Relaxed structures from a DFT study of an ordered monolayer of the aminosilane C8H21NSi (O-H* + R-SiMe2(NMe2) → O-SiMe2R* + HNMe2, R = butyl) on hydroxylated rutile SnO2(110), with 4.7 terminal OH and 4.7 bridging OH per nm²

They can include metastable forms, forms that only their symmetry keeps from distorting, and reference structures, such as a clean host or a free molecule. Many lattices were held, and may come from another functional. Learned potentials proposed many of the starting structures, and made any amorphous part.

A slab (12 C, 40 H, 54 O, 2 Si and 24 Sn atoms), relaxed in rev-vdW-DF2 with the first 45 atoms held:
132
Lattice="7.8635 5.4987 0 -3.8451 5.4987 0 0 0 42" pbc="T T F"
H -3.019 5.641 1
H -0.397 7.474 1
H 2.224 9.307 1
O -0.925 6.793 1.441
O 1.696 8.625 1.441
O 4.318 10.458 1.441
H 0.099 5.422 1.69
H 2.72 7.255 1.69
H 5.341 9.088 1.69
O 0.629 4.676 2.104
O 3.25 6.509 2.104
O 5.871 8.342 2.104
O 0.581 1.953 3.238
O 3.203 3.786 3.238
O 5.824 5.619 3.238
Sn -1.187 7.276 3.388
Sn 1.434 9.109 3.388
Sn 4.056 10.941 3.388
Sn -0.587 3.626 3.462
Sn 2.034 5.459 3.462
Sn 4.655 7.292 3.462
O -1.748 5.299 3.633
O 0.873 7.132 3.633
O 3.495 8.965 3.633
O 0.795 4.442 4.742
O 3.417 6.274 4.742
O 6.038 8.107 4.742
O -0.051 0.072 5.446
O 2.571 1.905 5.446
O 5.192 3.737 5.446
O -1.353 4.724 6.71
Sn -2.531 6.41 6.744
O 1.268 6.557 6.71
Sn 0.09 8.243 6.744
O 3.89 8.39 6.71
Sn 2.711 10.076 6.744
Sn -1.915 2.737 6.799
Sn 0.706 4.57 6.799
Sn 3.328 6.403 6.799
O 0.138 2.592 6.854
O 2.76 4.425 6.854
O 5.381 6.258 6.854
O -3.81 5.448 8.051
O -1.189 7.281 8.051
O 1.433 9.114 8.051
O -1.973 2.824 8.867
O 0.648 4.658 8.869
O 3.263 6.486 8.87
Sn -0.019 0.028 10.126
Sn 2.604 1.86 10.136
O 0.55 2.006 10.05
Sn 5.223 3.69 10.139
O 3.174 3.837 10.057
O 5.789 5.666 10.063
Sn -0.621 3.69 10.193
O -1.806 5.373 10.241
Sn 1.989 5.512 10.202
O 0.819 7.206 10.243
Sn 4.614 7.351 10.184
O 3.434 9.037 10.243
O -1.875 2.687 11.498
O 0.738 4.514 11.524
O 3.373 6.333 11.503
O -0.118 0.181 12.208
O 2.51 2.015 12.217
O 5.124 3.833 12.253
O -1.405 4.811 13.342
O 1.189 6.64 13.315
O 3.809 8.471 13.286
Sn 1.267 0.996 13.498
Sn 6.519 4.655 13.531
Sn 3.901 2.822 13.559
Sn 0.632 4.664 13.635
Sn 3.263 6.487 13.568
Sn 5.875 8.334 13.564
O 5.351 6.34 13.732
O 0.087 2.663 13.805
O 2.688 4.457 13.751
O -3.762 5.427 14.891
O -1.165 7.241 14.889
O 5.293 3.741 14.993
H -3.216 4.626 15.269
H -0.618 6.47 15.303
O 2.985 6.711 15.525
O 5.498 8.812 15.52
O 0.363 5.232 15.624
H 2.126 6.276 15.734
H 4.918 8.123 15.912
H 6.132 6.208 16.359
H 1.271 2.368 16.541
H -0.487 2.287 16.738
Si 5.398 3.948 16.727
H 4.44 6.204 16.832
H 2.992 3.34 16.916
C 5.421 5.788 17.094
C 0.431 2.72 17.152
Si 0.287 4.578 17.186
H 0.202 7.436 17.164
C 3.93 3.009 17.372
H 3.965 9.391 17.391
H 3.271 7.738 17.476
C 3.067 8.801 17.618
H -2.108 4.42 17.701
H 2.64 5.37 17.671
H -1.599 6.107 17.814
C -1.302 5.074 18.068
H 0.571 2.338 18.177
C 1.687 5.317 18.21
H 3.847 3.133 18.464
C 5.863 6.239 18.499
H 5.884 7.347 18.51
H 1.448 6.329 18.57
H 6.905 5.926 18.686
H 2.847 8.973 18.689
H 1.848 4.683 19.099
H 3.935 6.05 19.465
C -1.17 4.934 19.596
C 4.987 5.789 19.669
H 5.015 4.687 19.77
H -0.801 3.921 19.856
H -0.403 5.637 19.972
H 4.628 9.959 20.026
H -2.86 6.186 20.087
C -2.472 5.186 20.36
H 5.337 7.53 20.928
C 5.423 6.432 20.986
H 6.474 6.194 21.218
H 4.806 6.092 21.832
C -2.293 5.096 21.875
H -1.916 4.102 22.17
H -1.567 5.844 22.231
H -3.24 5.266 22.41

A slab (12 C, 40 H, 54 O, 2 Si and 24 Sn atoms), relaxed in rev-vdW-DF2 with the first 45 atoms held:
132
Lattice="-9.0874 1.8329 0 1.2239 -7.3316 0 0 0 42" pbc="T T F"
H -7.037 -5.356 1
H -4.416 -3.524 1
H -1.795 -1.691 1
O -4.943 -4.205 1.441
O -2.322 -2.372 1.441
O -8.788 1.294 1.441
H -3.92 -5.576 1.69
H -1.299 -3.743 1.69
H -7.765 -0.077 1.69
O -3.39 -6.321 2.104
O -0.769 -4.488 2.104
O -7.235 -0.822 2.104
O -7.282 -3.546 3.238
O -4.661 -1.713 3.238
O -2.04 0.12 3.238
Sn -5.205 -3.722 3.388
Sn -2.584 -1.889 3.388
Sn -9.05 1.777 3.388
Sn -1.984 -5.538 3.462
Sn -8.45 -1.872 3.462
Sn -5.829 -0.04 3.462
O -5.766 -5.699 3.633
O -3.145 -3.866 3.633
O -0.524 -2.033 3.633
O -0.602 -4.723 4.742
O -7.068 -1.057 4.742
O -4.447 0.776 4.742
O 1.173 -7.26 5.446
O -5.293 -3.594 5.446
O -2.672 -1.761 5.446
Sn -6.549 -4.588 6.744
O -2.75 -4.44 6.71
Sn -3.928 -2.755 6.744
O -0.129 -2.607 6.71
Sn -1.307 -0.922 6.744
O -6.595 1.058 6.71
Sn -0.691 -4.594 6.799
Sn -7.157 -0.928 6.799
Sn -4.536 0.904 6.799
O -1.259 -6.572 6.854
O -7.725 -2.907 6.854
O -5.104 -1.074 6.854
O -5.207 -3.717 8.051
O -2.586 -1.884 8.051
O -9.052 1.782 8.051
O -3.374 -6.334 8.871
O -0.746 -4.497 8.879
O -7.231 -0.848 8.877
O -4.695 -1.656 10.047
O -2.074 0.177 10.044
Sn 1.201 -7.303 10.131
Sn -5.263 -3.636 10.118
O -7.318 -3.495 10.054
Sn -2.644 -1.799 10.131
O -5.829 -5.623 10.227
Sn -2.014 -5.466 10.198
O -3.203 -3.785 10.243
Sn 0.595 -3.649 10.23
Sn -5.883 0.018 10.189
O -0.586 -1.956 10.269
O -7.117 -0.992 11.538
O -4.491 0.842 11.486
O -0.65 -4.645 11.556
O 1.073 -7.142 12.222
O -5.369 -3.472 12.191
O -2.745 -1.647 12.225
O -6.695 1.144 13.205
O -2.782 -4.335 13.306
Sn -3.398 -6.298 13.525
Sn -6.604 -4.495 13.497
Sn -3.989 -2.677 13.51
O -0.182 -2.537 13.469
Sn -1.358 -0.857 13.536
Sn -7.212 -0.814 13.648
Sn -0.748 -4.533 13.691
O -1.335 -6.536 13.765
O -7.757 -2.813 13.826
O -5.138 -0.978 13.803
O -5.217 -3.696 14.862
O -2.559 -1.968 14.905
O -9.05 1.811 14.9
H -4.637 -4.533 15.22
H -2.062 -2.725 15.35
H -8.466 1.068 15.303
O -3.896 -5.726 15.428
O -7.349 -0.089 15.602
O -1.055 -4.275 15.689
H -5.835 0.969 15.69
H -3.601 0.043 16.046
H -2.022 -0.203 16.816
C -2.975 0.346 16.883
Si -1.374 -5.158 17.096
H -6.668 -2.705 17.061
H -5.253 -1.673 17.062
H -0.635 -2.533 17.267
Si -7.257 -0.327 17.275
H -3.569 -3.929 17.37
C -6.21 -1.853 17.591
H -5.643 -5.224 17.713
H 0.911 -5.845 17.776
H -0.168 -0.914 17.841
H -3.473 -0.003 17.801
H -4.132 -6.14 17.947
C 0.074 -1.99 17.898
C -2.68 -4.125 17.988
C -6.44 1.156 18.077
C 0.082 -5.333 18.302
H -2.247 -3.155 18.27
H 0.476 -4.364 18.633
H -3.016 -4.607 18.919
H -0.064 -2.295 18.948
H -5.754 -3.302 19.146
C -5.927 -2.213 19.067
H -3.829 -1.703 19.09
H -1.889 0.17 19.24
H -6.655 1.101 19.16
C -0.308 -6.163 19.546
H -6.816 -2.017 19.695
C -4.726 -1.507 19.703
H -4.875 -0.413 19.7
H -7.372 -4.923 20.021
H -1.161 -5.686 20.068
C 0.829 -6.364 20.553
H -7.954 -3.557 20.974
C -4.479 -1.985 21.133
H -4.279 -3.07 21.155
H -1.041 -0.983 21.284
H -3.618 -1.474 21.59
C -0.779 0.012 21.683
H -5.359 -1.798 21.773
H -0.43 -6.945 22.239
H -9.043 1.713 22.403

A slab (12 C, 40 H, 54 O, 2 Si and 24 Sn atoms), relaxed in rev-vdW-DF2 with the first 45 atoms held:
132
Lattice="7.8635 5.4987 0 -3.8451 5.4987 0 0 0 42" pbc="T T F"
H -3.019 5.641 1
H -0.397 7.474 1
H 2.224 9.307 1
O -0.925 6.793 1.441
O 1.696 8.625 1.441
O 4.318 10.458 1.441
H 0.099 5.422 1.69
H 2.72 7.255 1.69
H 5.341 9.088 1.69
O 0.629 4.676 2.104
O 3.25 6.509 2.104
O 5.871 8.342 2.104
O 0.581 1.953 3.238
O 3.203 3.786 3.238
O 5.824 5.619 3.238
Sn -1.187 7.276 3.388
Sn 1.434 9.109 3.388
Sn 4.056 10.941 3.388
Sn -0.587 3.626 3.462
Sn 2.034 5.459 3.462
Sn 4.655 7.292 3.462
O -1.748 5.299 3.633
O 0.873 7.132 3.633
O 3.495 8.965 3.633
O 0.795 4.442 4.742
O 3.417 6.274 4.742
O 6.038 8.107 4.742
O -0.051 0.072 5.446
O 2.571 1.905 5.446
O 5.192 3.737 5.446
O -1.353 4.724 6.71
Sn -2.531 6.41 6.744
O 1.268 6.557 6.71
Sn 0.09 8.243 6.744
O 3.89 8.39 6.71
Sn 2.711 10.076 6.744
Sn -1.915 2.737 6.799
Sn 0.706 4.57 6.799
Sn 3.328 6.403 6.799
O 0.138 2.592 6.854
O 2.76 4.425 6.854
O 5.381 6.258 6.854
O -3.81 5.448 8.051
O -1.189 7.281 8.051
O 1.433 9.114 8.051
O -1.972 2.826 8.87
O 0.64 4.651 8.873
O 3.268 6.489 8.868
Sn -0.018 0.027 10.134
Sn 2.601 1.857 10.138
O 0.552 2.005 10.059
Sn 5.222 3.693 10.126
O 3.167 3.834 10.064
O 5.791 5.671 10.051
Sn -0.632 3.68 10.211
O -1.804 5.374 10.242
Sn 1.99 5.517 10.186
O 0.813 7.205 10.243
Sn 4.62 7.356 10.192
O 3.434 9.038 10.24
O 0.751 4.506 11.513
O 3.364 6.353 11.499
O 5.976 8.18 11.527
O -0.113 0.178 12.214
O 2.505 2 12.25
O 5.122 3.843 12.21
O -1.437 4.807 13.314
O 1.188 6.638 13.31
O 3.839 8.478 13.346
Sn 3.893 2.823 13.533
Sn 6.509 4.659 13.496
Sn 1.275 0.988 13.55
Sn 0.635 4.656 13.588
Sn 3.254 6.5 13.563
Sn 5.874 8.33 13.642
O 0.065 2.623 13.736
O 2.729 4.507 13.751
O 5.331 6.326 13.798
O 1.477 9.089 14.893
O 4.062 10.923 14.893
O 2.669 1.886 14.979
H -3.246 4.667 15.302
H 2.022 8.289 15.271
O 0.342 4.834 15.547
O 2.942 7.016 15.516
O -2.214 3.408 15.64
H -0.504 4.366 15.746
H 2.517 6.281 16.007
H 5.078 5.988 16.339
H 1.958 4.472 16.621
Si 2.731 2.127 16.706
H 3.765 4.366 16.72
H 0.289 1.742 16.783
H 3.043 9.389 17.006
C 2.811 3.951 17.073
H -2.671 5.758 17.201
H 1.286 7.26 17.207
Si 5.334 8.308 17.193
C 1.159 1.35 17.325
C 5.454 6.443 17.263
H 6.487 6.106 17.412
H 0.356 5.794 17.531
C 0.344 6.886 17.639
C 3.662 8.945 17.798
H -0.244 3.527 18.004
H 4.851 6.058 18.103
H 2.769 4.089 18.167
H 3.079 8.122 18.237
H 1.03 1.564 18.399
C -1.265 3.518 18.422
H -1.513 4.572 18.643
H 3.797 9.712 18.58
C 0.32 7.256 19.136
H 0.488 8.341 19.27
H -1.059 1.647 19.521
H 2.375 6.689 19.521
H -0.676 7.044 19.577
C -1.283 2.71 19.733
H 1.204 5.404 19.799
C 1.372 6.485 19.94
H 5.562 8.217 20.168
H 0.72 3.238 20.342
C -0.294 3.21 20.787
H -0.54 4.255 21.051
C 1.357 6.828 21.428
H 1.562 7.9 21.589
H 0.009 1.305 21.804
H 0.373 6.609 21.874
C -0.276 2.344 22.045
H 2.113 6.254 21.985
H -1.27 2.313 22.52
H 0.439 2.724 22.79

A slab (6 C, 22 H, 36 O, 1 Si and 16 Sn atoms), relaxed in rev-vdW-DF2 with the first 30 atoms held:
81
Lattice="-6.4663 3.6658 0 -5.2423 -3.6658 0 0 0 42" pbc="T T F"
H -10.882 0.142 1
H -8.261 1.975 1
O -8.788 1.294 1.441
O -6.167 3.127 1.441
H -7.765 -0.077 1.69
H -5.144 1.756 1.69
O -7.235 -0.822 2.104
O -4.614 1.011 2.104
O -4.661 -1.713 3.238
O -2.04 0.12 3.238
Sn -9.05 1.777 3.388
Sn -6.429 3.61 3.388
Sn -5.829 -0.04 3.462
Sn -3.208 1.793 3.462
O -9.611 -0.2 3.633
O -6.99 1.633 3.633
O -7.068 -1.057 4.742
O -4.447 0.776 4.742
O -5.293 -3.594 5.446
O -2.672 -1.761 5.446
O -9.216 -0.775 6.71
Sn -10.395 0.911 6.744
O -6.595 1.058 6.71
Sn -7.773 2.744 6.744
Sn -7.157 -0.928 6.799
Sn -4.536 0.904 6.799
O -5.104 -1.074 6.854
O -2.483 0.759 6.854
O -9.052 1.782 8.051
O -6.431 3.615 8.051
O -7.225 -0.838 8.875
O -4.601 0.997 8.872
O -4.697 -1.659 10.047
O -2.078 0.177 10.046
Sn -5.268 -3.634 10.13
Sn -2.645 -1.801 10.128
Sn -8.5 -1.811 10.207
O -9.676 -0.122 10.244
Sn -5.87 0.024 10.195
O -7.052 1.711 10.253
O -7.115 -0.982 11.516
O -4.498 0.832 11.526
O -5.392 -3.464 12.218
O -2.748 -1.645 12.213
O -9.304 -0.698 13.258
O -6.648 1.152 13.359
Sn -3.984 -2.675 13.511
Sn -1.363 -0.843 13.527
Sn -7.237 -0.826 13.584
Sn -4.603 1 13.63
O -5.163 -1 13.81
O -2.531 0.828 13.8
O -9.038 1.754 14.889
O -6.417 3.608 14.904
H -8.492 0.944 15.268
H -5.863 2.858 15.318
O -7.672 -0.353 15.529
O -4.793 1.566 15.601
H -8.356 -1.007 15.818
H -5.714 -1.361 16.682
H -3.935 -1.293 16.85
C -4.888 -0.91 17.249
Si -4.916 0.959 17.175
H -7.306 1.479 17.161
H -2.482 1.204 17.77
C -6.493 1.718 17.87
H -6.39 2.822 17.86
H -8.623 -0.965 18.145
C -3.439 1.6 18.15
H -4.968 -1.237 18.301
H -9.017 1.398 18.869
H -3.534 1.279 19.203
H -6.879 0.14 19.322
C -6.906 1.245 19.272
H -1.868 -0.842 19.65
C -8.31 1.718 19.657
H -6.179 1.603 20.027
H -8.804 0.088 21.018
C -8.781 1.191 21.012
H -3.327 -2.118 21.255
H -8.107 1.513 21.823

A slab (6 C, 22 H, 36 O, 1 Si and 16 Sn atoms), relaxed in rev-vdW-DF2 with the first 30 atoms held:
81
Lattice="5.2423 3.6658 0 -3.8451 5.4987 0 0 0 42" pbc="T T F"
H -3.019 5.641 1
H -0.397 7.474 1
O -0.925 6.793 1.441
O 1.696 8.625 1.441
H 0.099 5.422 1.69
H 2.72 7.255 1.69
O 0.629 4.676 2.104
O 3.25 6.509 2.104
O 0.581 1.953 3.238
O 3.203 3.786 3.238
Sn -1.187 7.276 3.388
Sn 1.435 9.109 3.388
Sn -0.587 3.626 3.462
Sn 2.034 5.459 3.462
O -1.748 5.299 3.633
O 0.874 7.132 3.633
O 0.795 4.442 4.742
O 3.417 6.274 4.742
O -0.051 0.072 5.446
O 2.571 1.905 5.446
O -1.353 4.724 6.71
Sn -2.531 6.41 6.744
O 1.268 6.557 6.71
Sn 0.09 8.243 6.744
Sn -1.915 2.737 6.799
Sn 0.706 4.57 6.799
O 0.138 2.592 6.854
O 2.76 4.425 6.854
O -3.81 5.448 8.051
O -1.189 7.281 8.051
O -1.976 2.83 8.872
O 0.639 4.66 8.876
O 3.168 3.839 10.037
Sn 2.602 1.862 10.126
O 0.548 2.008 10.055
Sn 5.218 3.697 10.132
Sn -0.632 3.687 10.208
O -1.811 5.376 10.249
Sn 1.996 5.521 10.194
O 0.816 7.208 10.251
O 0.754 4.515 11.519
O 3.369 6.331 11.524
O 2.501 2.024 12.211
O 5.093 3.863 12.224
O -1.435 4.799 13.26
O 1.217 6.654 13.354
Sn 1.268 0.989 13.506
Sn 3.877 2.825 13.535
Sn -1.978 2.832 13.624
Sn 0.628 4.678 13.589
O 0.097 2.662 13.798
O 2.703 4.5 13.817
O -3.772 5.423 14.905
O -1.187 7.267 14.893
H -3.231 4.665 15.324
H -0.634 6.463 15.281
O 0.18 5.184 15.53
O -2.187 3.352 15.605
H -0.498 4.53 15.827
H 2.021 4.14 16.584
H 3.791 3.922 16.696
H 0.424 2.417 17.055
C 2.922 4.437 17.131
Si 3.188 6.286 17.128
H 0.957 7.124 17.636
C -0.298 2.902 17.736
H -0.009 3.959 17.837
H -2.565 5.497 17.765
H 2.814 4.095 18.176
C 1.907 7.159 18.205
C -3.008 4.942 18.618
H -0.178 2.43 18.725
H 5.145 3.647 18.858
H 1.725 6.548 19.111
H -1.213 6.983 19.296
H -1.154 4.465 19.644
C -2.071 5.048 19.825
C -1.692 6.492 20.16
H 1.267 1.589 20.431
H -2.563 4.576 20.697
H -0.986 6.539 21.004

A slab (6 C, 22 H, 36 O, 1 Si and 16 Sn atoms), relaxed in rev-vdW-DF2 with the first 30 atoms held:
81
Lattice="-6.4663 3.6658 0 -5.2423 -3.6658 0 0 0 42" pbc="T T F"
H -10.882 0.142 1
H -8.261 1.975 1
O -8.788 1.294 1.441
O -6.167 3.127 1.441
H -7.765 -0.077 1.69
H -5.144 1.756 1.69
O -7.235 -0.822 2.104
O -4.614 1.011 2.104
O -4.661 -1.713 3.238
O -2.04 0.12 3.238
Sn -9.05 1.777 3.388
Sn -6.429 3.61 3.388
Sn -5.829 -0.04 3.462
Sn -3.208 1.793 3.462
O -9.611 -0.2 3.633
O -6.99 1.633 3.633
O -7.068 -1.057 4.742
O -4.447 0.776 4.742
O -5.293 -3.594 5.446
O -2.672 -1.761 5.446
O -9.216 -0.775 6.71
Sn -10.395 0.911 6.744
O -6.595 1.058 6.71
Sn -7.773 2.744 6.744
Sn -7.157 -0.928 6.799
Sn -4.536 0.904 6.799
O -5.104 -1.074 6.854
O -2.483 0.759 6.854
O -9.052 1.782 8.051
O -6.431 3.615 8.051
O -7.225 -0.838 8.875
O -4.602 0.997 8.872
O -4.698 -1.659 10.046
O -2.077 0.176 10.046
Sn -5.268 -3.634 10.13
Sn -2.645 -1.802 10.129
Sn -8.5 -1.812 10.206
O -9.676 -0.123 10.245
Sn -5.87 0.024 10.197
O -7.052 1.711 10.253
O -7.117 -0.984 11.515
O -4.496 0.832 11.526
O -5.39 -3.465 12.22
O -2.75 -1.646 12.214
O -9.305 -0.7 13.265
O -6.647 1.151 13.349
Sn -3.984 -2.677 13.516
Sn -1.362 -0.844 13.526
Sn -7.239 -0.824 13.584
Sn -4.603 0.996 13.63
O -5.165 -1.004 13.806
O -2.53 0.83 13.806
O -9.036 1.759 14.887
O -6.415 3.597 14.907
H -8.485 0.951 15.272
H -5.868 2.844 15.325
O -7.666 -0.329 15.53
O -4.814 1.54 15.604
H -8.334 -0.986 15.842
H -5.677 -1.416 16.532
H -3.915 -1.41 16.84
C -4.885 -1.004 17.169
Si -4.847 0.865 17.155
H -2.398 1.082 17.405
H -7.275 1.284 17.556
C -3.257 1.379 18.039
C -6.334 1.63 18.014
H -6.303 2.732 17.951
H -8.44 -1.185 18.138
H -5.068 -1.347 18.201
H -6.355 1.356 19.083
H -3.142 -0.369 19.331
C -3.095 0.732 19.427
H -6.184 -2.861 19.474
C -7.026 -2.567 20.126
H -3.942 1.018 20.08
H -6.965 -1.467 20.234
H -1.656 -0.668 21.393
C -1.631 0.43 21.491
H -5.922 -2.964 21.973
H -2.448 0.721 22.171
